Formula, Symmetry, Theory, Volume per atom [Å3/atom]
tetragonal Fe-Co compound FeCo7, P4/mmm, r2SCAN, 10.9
monoclinic barium gadolinium bismuth oxide Ba2GdBiO6, C2/m, r2SCAN, 16.2
Tutton salt Tl2Zn(SeO4)2·6H2O, -, r2SCAN, 11.4
orthorhombic ZnTe2O5, Pbcn, r2SCAN, 14.7
Cu3ZnSi, R-3m, r2SCAN, 13.3
Sr2InBiN, P4/mmm, r²SCAN+rVV10, 25.8
LiBa4Pu3O12, C2/m, r2SCAN, 16.1
filled skutterudite Ru4CaAs12, -, r2SCAN, 18.3
tetragonal FeClF, P4_2/mmc, r²SCAN+U, 17.0
trigonal Ga2Ce2IBr, P3m1, r²SCAN+rVV10, 29.9
tetragonal La-Ni-Au-Al compound La2NiAu3Al4, P-4m2, r2SCAN, 20.1
cubic Ti-Co-Rh-Zn compound TiCoRhZn, F-43m, r2SCAN, 13.0
Ni2IrPd, Pmmm, r2SCAN, 12.7
orthorhombic Sc-Hf-Zr compound ScHf4Zr3, Pmm2, r2SCAN, 22.6
hexagonal chromium ruthenium phosphide CrRuP, P-62m, r2SCAN, 13.2
trigonal europium tantalum oxide Eu5Ta4O15, P-3m1, r2SCAN, 13.2